* europium strontium gold arsenide EuSrAu2As2 (space group No. 164): PET-OMat-S (machine-learned potential) ΔH_f -0.93 eV atom⁻¹
* intermetallic Li2MgAg (space group No. 123), 1/1 superlattice: SevenNet-0 (machine-learned potential) ΔH_f -0.17 eV atom⁻¹
* CdMg3Se2S2 (space group Cm), 1 + 1 superlattice: PBE+D3(BJ) (remark: doubtful: it includes the strain energy of another functional's geometry) ΔH_f -1.17 eV atom⁻¹
* AlTlSeTe (space group No. 160): PBE+D3(BJ) ΔH_f -0.24 eV atom⁻¹